GGA-PBEsol run on Mg3Ir2Ag [P4/mmm] (remark: without LO-TO splitting) finished: highest phonon wavenumber at q = 0 (without LO–TO splitting) = 362 1/cm
PET-OMat-S (machine-learned potential) run on AuInS2 [P-4m2] (remark: without LO-TO splitting) finished: highest phonon wavenumber at q = 0 (without LO–TO splitting) = 271 1/cm
PET-OMAD-S (machine-learned potential) run on WTi2Si6 [C222] (remark: without LO-TO splitting) finished: highest phonon wavenumber at q = 0 (without LO–TO splitting) = 397 1/cm
GGA-PBEsol run on Ga5BN6 [P3m1] (remark: without LO-TO splitting) finished: highest phonon wavenumber at q = 0 (without LO–TO splitting) = 1116 1/cm
r²SCAN run on ordered Ga0.8Al0.2P0.4As0.6 [R3m] (remark: without LO-TO splitting) finished: highest phonon wavenumber at q = 0 (without LO–TO splitting) = 418 1/cm
r²SCAN run on Zn6S2TeSe3 [P1], -0.75% [001] uniaxial strain (remark: without LO-TO splitting) finished: highest phonon wavenumber at q = 0 (without LO–TO splitting) = 309 1/cm
r²SCAN run on In7PAs6 [R3m], pressurized to 4 GPa (remark: without LO-TO splitting) finished: highest phonon wavenumber at q = 0 (without LO–TO splitting) = 338 1/cm
r²SCAN run on Ca3GeO [Imma] (remark: without LO-TO splitting) finished: highest phonon wavenumber at q = 0 (without LO–TO splitting) = 389 1/cm
PBEsol+D3(BJ) run on AgSn2 [Fm-3m], (111) in-plane biaxial strain of +1.6% (remark: without LO-TO splitting) finished: highest phonon wavenumber at q = 0 (without LO–TO splitting) = 139 1/cm
MACE-MPA-0 (machine-learned potential) run on calcium disulfide [C2/c] (remark: without LO-TO splitting) finished: highest phonon wavenumber at q = 0 (without LO–TO splitting) = 384 1/cm
r²SCAN run on ordered Cd0.5Zn0.5S0.25Te0.75 [Pm], cell parameters taken from Hg2Zn2STe3 (remark: without LO-TO splitting) finished: highest phonon wavenumber at q = 0 (without LO–TO splitting) = 243 1/cm
HSE12s run on AuSnSb [P3m1] (remark: without LO-TO splitting) finished: highest phonon wavenumber at q = 0 (without LO–TO splitting) = 131 1/cm
r²SCAN run on CdCo2P2 [I4/mmm] (remark: without LO-TO splitting) finished: highest phonon wavenumber at q = 0 (without LO–TO splitting) = 457 1/cm
r²SCAN run on Ca3Cd2Cu2As4 [P-3m1] (remark: without LO-TO splitting) finished: highest phonon wavenumber at q = 0 (without LO–TO splitting) = 241 1/cm
r²SCAN run on ScLa2Y [I-4m2] (remark: without LO-TO splitting) finished: highest phonon wavenumber at q = 0 (without LO–TO splitting) = 141 1/cm
SG4 run on LaCu2Si3 [P6/mmm] (remark: without LO-TO splitting) finished: highest phonon wavenumber at q = 0 (without LO–TO splitting) = 374 1/cm